Na3Ir3SeS5 [Cm]
functional: PET-OMAD-S (machine-learned potential)
volume per atom: 17.9 Å3/atom